First-principles data

When SrRuO3 (orthorhombic, Pnma) is measured, the density is 6.484 g/cm³.
Task: estimate the PBEsol result for cubic SRO.
Answer: lattice parameter along the a axis 3.912 angstrom, crystal density 6.564 g/cc and mean NN distance 2.118 angstrom

When NbP (NbP type, room-temperature phase, I41md) at ambient pressure is measured, a = 3.325, c = 11.38 Å. When NbP (β, I41md) at ambient pressure is measured, the density is 6.48 g/cm³.
Task: estimate the PBEsol result for NbP [I41md] (at 6 GPa).
Answer: lattice parameter along the a axis 3.294 angstrom, lattice constant c 11.15 angstrom, crystal density 6.805 g/cc, mean NN distance 2.495 angstrom, minimum first-shell coordination distance d_min of P 2.495 angstrom and distance from P to its farthest first-shell neighbor 2.501 angstrom

Task: estimate the PBE result for Li2CdSiTe4 [I-4, #82].
Answer: lattice parameter along the a axis 6.463 angstrom, lattice constant c 12.15 angstrom, crystal density 4.350 g/cc and mean NN distance 2.647 angstrom

In experiments on Ge3N4 (P31c), a = 8.196, c = 5.93 Å (α) and the density is 5.25 g/cm³ (α).
Task: estimate the PBEsol result for α-germanium nitride.
Answer: lattice parameter along the a axis 8.228 angstrom, lattice constant c 5.950 angstrom, crystal density 5.215 g/cc, mean NN distance 1.835 angstrom, minimum first-shell coordination distance d_min of Ge 1.828 angstrom and distance from Ge to its farthest first-shell neighbor 1.852 angstrom

Q: What does r2SCAN give for CdGaS2Cl [P2/m, #10]?
A: The lattice parameter along the a axis is 4.312 angstrom, the cell length b is 3.495 angstrom, the lattice constant c is 7.807 angstrom, the crystal density is 4.039 g/cc, the mean NN distance is 2.470 angstrom and the lattice angle β of the conventional cell is 100.1 degrees.

Task: estimate the PBE result for Pb2TiSnO6 [P4/mmm, #123].
Answer: lattice parameter along the a axis 4.060 angstrom, lattice constant c 8.061 angstrom, crystal density 8.459 g/cc, mean NN distance 2.156 angstrom, minimum first-shell coordination distance d_min of O 1.937 angstrom and distance from O to its farthest first-shell neighbor 2.094 angstrom

Measurements on LiGa (Fd-3m) find a = 6.21 Å (NaTl type).
Q: What does PBEsol give for LiGa [Fd-3m, #227] (remark: doubtful)?
A: The lattice parameter along the a axis is 6.153 angstrom and the mean NN distance is 2.664 angstrom.

Task: estimate the PBEsol result for SnSi11 [P-4m2].
Answer: lattice parameter along the a axis 3.906 angstrom, lattice constant c 16.59 angstrom, crystal density 2.806 g/cc, mean NN distance 2.378 angstrom, minimum first-shell coordination distance d_min of Si 2.357 angstrom and distance from Si to its farthest first-shell neighbor 2.534 angstrom

Q: What does PBE give for La2ScAlO6 [R-3, #148]?
A: The lattice parameter along the a axis is 5.617 angstrom, the lattice constant c is 13.54 angstrom, the crystal density is 6.002 g/cc, the mean NN distance is 2.048 angstrom, the minimum first-shell coordination distance d_min of O is 1.936 angstrom and the distance from O to its farthest first-shell neighbor is 2.091 angstrom.

Experiment gives unstrained SrVO3 (cubic perovskite, Pm-3m) a = 3.842 Å (powder X-ray diffraction).
Q: What does PBEsol give for cubic SrVO3 (-0.5% biaxial strain in the (111) plane)?
A: The lattice parameter along the a axis is 3.803 angstrom, the crystal density is 5.634 g/cc, the mean NN distance is 2.057 angstrom, the minimum first-shell coordination distance d_min of O is 1.901 angstrom, the distance from O to its farthest first-shell neighbor is 1.901 angstrom and the out-of-plane strain normal to (111) is 0.333 %.

Q: What does r2SCAN give for TaNbC [P3m1, #156] (P3m1 order with 50% unlike pairs)?
A: The lattice parameter along the a axis is 3.123 angstrom, the lattice constant c is 14.89 angstrom, the crystal density is 11.32 g/cc and the mean NN distance is 2.192 angstrom.

Q: What does r2SCAN give for ordered Ge0.25Si0.75 [R3m, #160]?
A: The lattice parameter along the a axis is 3.885 angstrom, the lattice constant c is 19.03 angstrom, the crystal density is 3.143 g/cc and the mean NN distance is 2.366 angstrom.

Q: What does PBE give for AuCu2 [P-3m1, #164]?
A: The lattice parameter along the a axis is 2.782 angstrom, the lattice constant c is 6.429 angstrom, the crystal density is 12.49 g/cc and the mean NN distance is 2.601 angstrom.

Q: What does r2SCAN give for In2AlAs3 [Pm, #6]?
A: The lattice parameter along the a axis is 7.299 angstrom, the cell length b is 4.213 angstrom, the lattice constant c is 10.32 angstrom, the crystal density is 5.038 g/cc, the mean NN distance is 2.534 angstrom and the lattice angle β of the conventional cell is 90.05 degrees.

Measurements on SnO (P4/nmm) find a = 3.796 Å (litharge type (B10)) and a density of 6.45 g/cm³ (given as specific gravity).
Task: estimate the PBE+D3(BJ) result for romarchite (tin monoxide).
Answer: lattice parameter along the a axis 3.838 angstrom, lattice constant c 4.748 angstrom, crystal density 6.396 g/cc, mean NN distance 2.243 angstrom, minimum first-shell coordination distance d_min of O 2.243 angstrom and distance from O to its farthest first-shell neighbor 2.243 angstrom

Q: What does r2SCAN give for In4SiO8 [C2/m]?
A: The lattice parameter along the a axis is 13.23 angstrom, the cell length b is 3.191 angstrom, the lattice constant c is 10.10 angstrom, the crystal density is 6.040 g/cc, the mean NN distance is 1.965 angstrom and the lattice angle β of the conventional cell is 127.4 degrees.